When cubic Ag3VS4 (P-43m, #215) is calculated with r2SCAN meta-GGA, the E_form is -0.47 eV/atom.
When Li3AlB6C6 (P-31m) is calculated with r²SCAN+rVV10, the E_form is -0.27 eV/atom.
We ran r2SCAN meta-GGA on monoclinic MgCdZnAs2 (P2_1/m, #11) and found that its E_form is -0.37 eV/atom.
When monoclinic BaSiP2 (C2/c, #15) is calculated with r2SCAN meta-GGA, the E_form is -0.88 eV/atom.
We ran r²SCAN+U on AlWO4 (C2/m) and found that its E_form is -2.67 eV/atom.
We ran r2SCAN meta-GGA on trigonal Ti2Hg2N (P-3m1, #164) and found that its E_form is -0.88 eV/atom.
We ran r2SCAN meta-GGA on rhombohedral MgIn2N2 (R-3m, #166) and found that its E_form is -0.35 eV/atom.
When hexagonal AgCuAl2O4 (P-6m2, #187) is calculated with HSE06 hybrid DFT, the E_form is -2.11 eV/atom.
When trigonal Hf2N2Se (P-3m1, #164) is calculated with HSE06 hybrid DFT, the E_form is -1.77 eV/atom.
When rhombohedral magnesium indium telluride (R-3m, #166) is calculated with r²SCAN+rVV10, the E_form is -0.60 eV/atom.
We ran r2SCAN meta-GGA on tetragonal Ba24Zr3RuO31S (P4mm, #99) and found that its E_form is -2.83 eV/atom.
When hexagonal ScTi8B18 (P6/mmm, #191) is calculated with r2SCAN meta-GGA, the E_form is -1.09 eV/atom.
When cubic niobium mononitride (Pm-3m, #221) is calculated with r2SCAN meta-GGA, the E_form is -0.73 eV/atom. In experiments on NbN (ε, hexagonal, P63/mmc), the formation enthalpy is -234 kJ/mol.
We ran r2SCAN meta-GGA on rhombohedral LaMg2Ni9 (R-3m, #166) and found that its E_form is -0.19 eV/atom.
When orthorhombic La4N3F (Cmmm, #65) is calculated with r2SCAN meta-GGA, the E_form is -1.94 eV/atom.
We ran r2SCAN meta-GGA on LiAlHf2N4 (Pc) and found that its E_form is -1.59 eV/atom.